First-principles data

aqueous C₂O₄²⁻ ion, singlet; ligand, in any protonation state: oxalate | ωB97M-V/SMD//B3LYP-D4 with 12 explicit outer waters | mean total intrinsic atomic orbital charge on the outer waters -0.57 e
aqueous F⁻, singlet | ωB97M-V/SMD//B3LYP-D4 with 12 explicit outer waters | mean total intrinsic atomic orbital charge on the outer waters -0.35 e
[MoO₃(OH)]⁻ dissolved in water, tetrahedral configuration, multiplicity 1 | ωB97M-V/SMD//B3LYP-D4 with 12 explicit outer waters | mean total intrinsic atomic orbital charge on the outer waters -0.21 e
aqueous SO₄²⁻ ion, singlet; ligand, in any protonation state: sulfate | ωB97M-V/SMD//B3LYP-D4 with 12 explicit outer waters | mean total intrinsic atomic orbital charge on the outer waters -0.56 e
water-solvated H₂S, singlet; ligand, in any protonation state: sulfide | ωB97M-V/SMD//B3LYP-D4 with 12 explicit outer waters | mean total intrinsic atomic orbital charge on the outer waters -0.02 e
[Sc(OH)(H₂O)₅]2+ in water, octahedral, spin multiplicity 1 | ωB97M-V/SMD//B3LYP-D4 with 12 explicit outer waters | mean total intrinsic atomic orbital charge on the outer waters 0.67 e
[AsO(OH)₂]⁻ dissolved in water, trigonal-pyramidal shape, multiplicity 1 | ωB97M-V/SMD//B3LYP-D4 with 12 explicit outer waters | mean total intrinsic atomic orbital charge on the outer waters -0.41 e
aqueous [Sn(OH)2(H2O)], trigonal pyramidal, singlet | ωB97M-V/SMD//B3LYP-D4 with 12 explicit outer waters | mean total intrinsic atomic orbital charge on the outer waters -0.12 e
aqueous [Ir(OH)4(H2O)2], octahedral, doublet | ωB97M-V/SMD//B3LYP-D4 with 12 explicit outer waters | mean total intrinsic atomic orbital charge on the outer waters -0.03 e
[Ir(OH)₃(H₂O)₃]+ in aqueous media, octahedral, one unpaired electron | ωB97M-V/SMD//B3LYP-D4 with 12 explicit outer waters | mean total intrinsic atomic orbital charge on the outer waters 0.34 e
aqueous I⁻, singlet | ωB97M-V/SMD//B3LYP-D4 with 12 explicit outer waters | mean total intrinsic atomic orbital charge on the outer waters -0.22 e
[MoO(OH)(H₂O)₄]2+ in water, octahedral, one unpaired electron | ωB97M-V/SMD//B3LYP-D4 with 12 explicit outer waters | mean total intrinsic atomic orbital charge on the outer waters 0.79 e
aqueous C₄H₂O₄²⁻ ion, singlet; ligand, in any protonation state: maleate | ωB97M-V/SMD//B3LYP-D4 with 12 explicit outer waters | mean total intrinsic atomic orbital charge on the outer waters -0.60 e
aqueous H4P2O7, singlet, closed by a hydrogen bond from an acidic OH to another of its oxygens, protonated at phosphoryl O ×4; ligand, in any protonation state: pyrophosphate | ωB97M-V/SMD//B3LYP-D4 with 12 explicit outer waters (remark: a species often fell apart among outer waters) | mean total intrinsic atomic orbital charge on the outer waters 0.35 e
aqueous [Ce(OH)2(H2O)5]⁺, capped trigonal prismatic, doublet | ωB97M-V/SMD//B3LYP-D4 with 12 explicit outer waters | mean total intrinsic atomic orbital charge on the outer waters 0.04 e
[Mn(H₂O)₆]2+ in water, octahedral, spin multiplicity 6 | ωB97M-V/SMD//B3LYP-D4 with 12 explicit outer waters | mean total intrinsic atomic orbital charge on the outer waters 0.58 e
aqueous C7H4O3²⁻, singlet; ligand, in any protonation state: salicylate | ωB97M-V/SMD//B3LYP-D4 with 12 explicit outer waters | mean total intrinsic atomic orbital charge on the outer waters -0.62 e
[VO₄]³⁻ in aqueous solution, tetrahedral configuration, multiplicity 1 | ωB97M-V/SMD//B3LYP-D4 with 12 explicit outer waters | mean total intrinsic atomic orbital charge on the outer waters -0.94 e
singly charged C₆H₅O₃ anion in the aqueous phase, singlet; ligand, in any protonation state: maltolate | ωB97M-V/SMD//B3LYP-D4 with 12 explicit outer waters | mean total intrinsic atomic orbital charge on the outer waters -0.41 e
aqueous C2H4O7P2⁴⁻, singlet, protonated at alcohol O; ligand, in any protonation state: 1-hydroxyethane-1,1-diphosphonate | ωB97M-V/SMD//B3LYP-D4 with 12 explicit outer waters | mean total intrinsic atomic orbital charge on the outer waters -1.19 e
[Ge(OH)₅]⁻ dissolved in water, trigonal-bipyramidal coordination, total spin 0 | ωB97M-V/SMD//B3LYP-D4 with 12 explicit outer waters | mean total intrinsic atomic orbital charge on the outer waters -0.31 e
water-solvated C₆H₆O₂, singlet, protonated at phenolic O ×2; ligand, in any protonation state: catecholate | ωB97M-V/SMD//B3LYP-D4 with 12 explicit outer waters | mean total intrinsic atomic orbital charge on the outer waters 0.04 e
aqueous C4H6NO4⁻, singlet, protonated at amine N; ligand, in any protonation state: L-aspartate | ωB97M-V/SMD//B3LYP-D4 with 12 explicit outer waters | mean total intrinsic atomic orbital charge on the outer waters -0.39 e
water-solvated C₃H₁₀N₂, singlet; ligand, in any protonation state: 1,3-diaminopropane | ωB97M-V/SMD//B3LYP-D4 with 12 explicit outer waters | mean total intrinsic atomic orbital charge on the outer waters -0.24 e